TS2 structure on the Y–O cleavage pathway of YF<sub>2</sub>(H<sub>2</sub>O)-OY(OH)<sub>2</sub>(H<sub>2</sub>O) (a molecular model of Y<sub>2</sub>O<sub>3</sub>) reacting with HF in water, 3 further explicit waters, etchant at 1 mol/L, a path on which the metal first binds the new group; at this point: Y-O breaks by B3LYP-D4/C-PCM => interatomic distance r(Y-O) for the bond to the departing group 3.261 Å, imaginary frequency magnitude 70 cm^-1